First-principles data

Calculations on a neutral Ca vacancy in CaCuAs [P-6m2] (24-atom cell) with TASK yield a density of states within about 0.4 eV of the Fermi level of 0.224 states/eV per atom.
With HSE06+D3(BJ), we obtain for an arsenic substitutional on tellurium (As_Te) (site 1 of 2) in Hf2Se3Te [P3m1] (on 1 of 8 sublattice sites) a density of states within about 0.4 eV of the Fermi level of 0.083 states/eV per atom.